{"formula": "gas-phase reaction WF6(OH2) → WF6 + H2O", "xc": "PBE0-D3(BJ)", "remark": "a ligand is only loosely held", "r(W-O), leaving ligand, reactant geometry [Å]": 3.727, "sum of Wiberg-Mayer bond orders to the leaving ligand": 0.00, "total Bader charge of the departing ligand in the reactant complex [e]": 0.01, "bond snapping energy (electronic, unrelaxed fragments) [kJ mol⁻¹]": 8}
{"formula": "gas-phase reaction WCl3(OiPr)3 → WCl3(OiPr)2 + OiPr", "xc": "PBE0-D3(BJ)", "r(W-O), leaving ligand, reactant geometry [Å]": 1.840, "sum of Wiberg-Mayer bond orders to the leaving ligand": 1.04, "k_rel (relaxed force constant) of the bond undergoing dissociation [N/m]": 425, "total Bader charge of the departing ligand in the reactant complex [e]": -0.42, "bond snapping energy (electronic, unrelaxed fragments) [kJ mol⁻¹]": 435}